Computed values

a free-standing (111) film of 2 cation layers cut from polar orthorhombic (Pca21) Hf0.5Zr0.5O2, polar axis c, Hf and Zr in alternate planes, with 1 × (OH⁻ added on the positive face and H⁺ added on the negative face) per 45 Å² cell | HSE06 on r2SCAN+rVV10 geometries (remark: not checked against measurements; sensitive to the arrangement of H; the k-mesh can miss a band edge) | depth of the bulk conduction band minimum below the vacuum level of the positive polar face: 2.01 eV | E$_{ea}$ relative to the bulk conduction-band edge (negatively polarised face): 1.60 eV
freestanding ZrO$_2$ membrane with (-101) faces and 5 cation layers, derived from the monoclinic P21/c polymorph, bare surfaces | HSE06 on r2SCAN+rVV10 geometries (remark: not checked against measurements; the k-mesh can miss a band edge) | average bulk-based EA of the two surfaces: 2.37 eV
free-standing slab model of the anatase (I41/amd) TiO$_2$ (112) surface containing 6 cation layers, H$_2$O coverage of 2 per 29 Å² on each side | r2SCAN+rVV10 (remark: not checked against measurements; sensitive to the arrangement of H; the k-mesh can miss a band edge) | average bulk-based EA of the two surfaces: 4.04 eV
substrate-free HfO$_2$ film with a thickness of 12 cation layers, cut parallel to the (101) plane of the polar Pca21 crystal, P$_s$ along c, 1 × (F⁻ adsorbed on the + face, F replacing O on the − face) per cell of area 36 Å² | one-shot HSE06 on r2SCAN+rVV10 orbitals and geometries (remark: not checked against measurements; the k-mesh can miss a band edge) | depth of the bulk conduction band minimum below the vacuum level of the positive polar face: 1.67 eV | E$_{ea}$ relative to the bulk conduction-band edge (negatively polarised face): 2.08 eV
a free-standing (100) film of 4 cation layers cut from rock salt (Fm-3m) ZnO, bare | HSE06 on r2SCAN+rVV10 geometries (remark: not checked against measurements; the k-mesh can miss a band edge) | average bulk-based EA of the two surfaces: 3.19 eV
a free-standing (001) film of 3 cation layers cut from β (C2/m) Ga2O3, indexed on a 12.2 × 3.0 × 5.8 Å cell, bare | one-shot HSE06 on r2SCAN+rVV10 orbitals and geometries (remark: not checked against measurements; it may have no barrier to the lower form; only metastable; the k-mesh can miss a band edge) | E$_{EA}$ from the bulk CB edge on the high-vacuum-level side of the film: 5.03 eV | depth of the bulk conduction band minimum below vacuum on the lower-vacuum-level side: 4.93 eV
wurtzite GaN (0001) slab model (space group P63mc, 3 cation layers, no substrate), OH⁻/H⁺ adsorbed on the positive/negative polar surface, 3 of each per 2×2 supercell of area 35 Å² | one-shot HSE06 on r2SCAN+rVV10 orbitals and geometries (remark: not checked against measurements; sensitive to the arrangement of H; the k-mesh can miss a band edge) | depth of the bulk conduction band minimum below the vacuum level of the positive polar face: 4.21 eV | E$_{ea}$ relative to the bulk conduction-band edge (negatively polarised face): 1.79 eV